Computed values

formula & symmetry & theory & highest electromechanical coupling k² in the thickness-shear mode [%] & largest effective transverse piezoelectric coefficient of a clamped film [C/m²] & maximum energy harvesting figure of merit [GPa] \\
\hline
In$_{2}$Se$_{3}$ & Imm2, no. 44 & r2SCAN+rVV10 and r2SCAN & 5.3 & 0.25 & 0.73 \\
NbCa$_{5}$N$_{5}$ & Cm, no. 8 & r2SCAN & 3.3 & 0.63 & 2.8 \\
ScHfWO6 & P42nm & r2SCAN+U and HSE06 & 0.1 & 0.25 & 0.27 \\
CaAl2As2O7 & R32 & r2SCAN & 1.8 & 0.34 & 1.6 \\
AlIn$_{4}$AgSe$_{8}$ & P-42m, no. 111 & r2SCAN+rVV10 and r2SCAN & 3.3 & 0.31 & 1.1 \\
Cu3NbSeS3 & R3m & r2SCAN & 1.1 & 0.15 & 0.39 \\
Bi$_{5}$Y$_{3}$O$_{12}$ & I-43m, no. 217 & r2SCAN & 0.9 & 0.28 & 0.49 \\
Dy$_{4}$Ba$_{3}$O$_{9}$ & R32, no. 155 & r2SCAN & 0.0 & 0.22 & 0.27 \\